DFT results

r2SCAN+rVV10 predicts that an unsupported 6-cation-layer (100) slab cleaved from ferroelectric o-HfO2 (Pca21) (polar axis along c, 1×2 cell, no passivation, 1 Hf replaced by Nb and 1 O replaced by N per 51 Å² cell, dopants in the second cation layer from the surface) (remark: not checked against measurements; the doped film is only metastable) has a shortest d(Nb–N) of 1.92 Å and an average change in host bond vectors far from the dopant sites of 0.01 Å.